Crystal  Space group  Case  Functional  Remark  Result
NbTiSr$_{2}$O$_{6}$  No. 123  -  GGA-PBEsol  -  density of states within about 0.2 eV of the Fermi level 0.202 states/eV per atom
β-elemental tin  No. 141  -  revTPSS  -  density of states within about 0.2 eV of the Fermi level 0.460 states/eV per atom; mean Fermi velocity 13.13 10⁵ m/s
Pb$_{3}$Sn  No. 225  fixed ZnPb$_{3}$ cell  LAK  -  density of states within about 0.2 eV of the Fermi level 0.547 states/eV per atom
MoZr$_{3}$N$_{4}$  No. 65  -  r²SCAN  -  density of states within about 0.2 eV of the Fermi level 0.282 states/eV per atom
NiTeSe  No. 156  uniaxial strain ε = +1% along [0001]  GGA-PBEsol  -  density of states within about 0.2 eV of the Fermi level 0.490 states/eV per atom; mean Fermi velocity 5.493 10⁵ m/s; energy relative to the unstrained cell 0.398 meV/atom; uniaxial stress, positive in tension 0.675 GPa
ScNi  No. 221  (001) plane strained biaxially by +3%  LDA  doubtful: the k-mesh, or the interpolation on it, may be too coarse  density of states within about 0.2 eV of the Fermi level 0.665 states/eV per atom
Ni3CuAl4  P4/mmm  +3% uniaxial strain along [001]  r²SCAN+rVV10  -  density of states within about 0.2 eV of the Fermi level 0.306 states/eV per atom
L10 NiCu  No. 123  uniaxial strain ε = +1% along [100]  GGA-PBE  doubtful  density of states within about 0.2 eV of the Fermi level 1.256 states/eV per atom
CoPdOS  No. 160  under uniaxial strain of +2.4% in the [0001] direction, other dimensions fixed  AM05  doubtful  density of states within about 0.2 eV of the Fermi level 0.550 states/eV per atom
Pt$_{3}$Zn$_{2}$La  No. 65  -  r²SCAN  doubtful: the k-mesh, or the interpolation on it, may be too coarse  density of states within about 0.2 eV of the Fermi level 0.497 states/eV per atom
ordered PdSi$_{0.5}$Ge$_{0.5}$  No. 4  uniaxial strain ε = -3% along [010]  GGA-PBEsol  doubtful: it relaxed to a cell whose proportions differ from the given one's by over 8%  density of states within about 0.2 eV of the Fermi level 0.302 states/eV per atom; energy relative to the unstrained cell 6.200 meV/atom; uniaxial stress, positive in tension -4.553 GPa
ordered Ir$_{2}$Si$_{0.5}$Ge$_{0.5}$  No. 187  -  GGA-PBEsol  -  density of states within about 0.2 eV of the Fermi level 0.492 states/eV per atom
MoTiSSe$_{3}$  No. 156  fixed TaMoSSe$_{3}$ cell  GGA-PBE  doubtful  density of states within about 0.2 eV of the Fermi level 0.167 states/eV per atom
FeSbTe$_{4}$  No. 10  -  LDA  -  density of states within about 0.2 eV of the Fermi level 0.604 states/eV per atom
ordered Ti$_{0.5}$Hf$_{0.5}$Si  No. 47  -  RPBE  -  density of states within about 0.2 eV of the Fermi level 0.489 states/eV per atom; mean Fermi velocity 4.549 10⁵ m/s
SrY2CoO5  Immm  +1.2% biaxial strain in the (001) plane  GGA-PBEsol  -  density of states within about 0.2 eV of the Fermi level 0.187 states/eV per atom; spin polarisation near the Fermi level -53.07 %; energy relative to the unstrained cell 3.352 meV/atom; mean in-plane stress, positive in tension 3.439 GPa
MoTi  No. 221  fixed WMo cell  MS2  -  density of states within about 0.2 eV of the Fermi level 1.756 states/eV per atom; mean Fermi velocity 4.119 10⁵ m/s
CoO2  -  sheet, +0.8% uniaxial strain in its plane, at right angles to a shortest lattice vector  r²SCAN  doubtful: the run may have ended in a false, metastable or unconverged electronic or spin state  density of states within about 0.2 eV of the Fermi level 0.656 states/eV per atom; spin polarisation near the Fermi level -99.97 %; largest spin moment on one atom 0.738 μB
PdPtGeSi  No. 11  -  GGA-PBE  -  density of states within about 0.2 eV of the Fermi level 0.284 states/eV per atom
NbO2  -  sheet, -0.8% uniaxial strain along a shortest lattice vector  rev-vdW-DF2  doubtful: the cells may differ in a second way, such as a distortion that only some of them made, so their differences needn't come from the stated change  density of states within about 0.2 eV of the Fermi level 0.531 states/eV per atom; energy relative to the unstrained cell -3.164 meV/atom; uniaxial stress, positive in tension -0.029 N/m
V$_{3}$Ge  No. 194  -  rSCAN  -  density of states within about 0.2 eV of the Fermi level 0.843 states/eV per atom; spin polarisation near the Fermi level -28.15 %; largest spin moment on one atom 0.325 μB
MoTiGe$_{2}$  No. 187  -  r²SCAN  -  density of states within about 0.2 eV of the Fermi level 0.562 states/eV per atom; mean Fermi velocity 3.840 10⁵ m/s
Nb$_{2}$HfN$_{3}$  No. 164  fixed HfZr$_{2}$N$_{3}$ cell  optB88-vdW  -  density of states within about 0.2 eV of the Fermi level 0.485 states/eV per atom
Al$_{6}$CuIr  No. 187  -  WC  -  density of states within about 0.2 eV of the Fermi level 0.331 states/eV per atom
PtHfSe$_{2}$Te$_{2}$  No. 6  -  PBE+D3(BJ)  -  density of states within about 0.2 eV of the Fermi level 0.238 states/eV per atom; Drude plasma energy (mean over directions) 1.781 eV
RuPt$_{2}$CoSi$_{4}$  No. 6  at 1.5 GPa  GGA-PBEsol  -  density of states within about 0.2 eV of the Fermi level 0.290 states/eV per atom; largest spin moment on one atom 0.086 μB
CuInO  No. 67  -  GGA-PBEsol  doubtful  density of states within about 0.2 eV of the Fermi level 0.111 states/eV per atom
Pd$_{2}$LaGe$_{2}$  No. 139  under uniaxial strain of -4.5% in the [001] direction, other dimensions fixed  revTPSS  -  density of states within about 0.2 eV of the Fermi level 0.475 states/eV per atom
Bi$_{2}$Ag$_{3}$Ni$_{3}$  No. 6  fixed Ni$_{3}$Ag$_{3}$Sn$_{2}$ cell  revPBE  -  density of states within about 0.2 eV of the Fermi level 0.464 states/eV per atom
rock salt lanthanum monophosphide  -  (001) plane strained biaxially by -3%  GGA-PBEsol  doubtful  density of states within about 0.2 eV of the Fermi level 0.131 states/eV per atom
NiPtFe$_{6}$  No. 123  (001) plane strained biaxially by +2%  GGA-PBEsol  -  density of states within about 0.2 eV of the Fermi level 0.990 states/eV per atom; spin polarisation near the Fermi level -62.11 %; largest spin moment on one atom 2.704 μB
hcp platinum  -  -  LAK  -  density of states within about 0.2 eV of the Fermi level 1.689 states/eV per atom; mean Fermi velocity 4.138 10⁵ m/s